First-principles data

Compound & Space group & Functional & Electron effective mass m* [m_e] \\
\hline
KAg2AsCl6 & R-3 & r2SCAN & 1.17 \\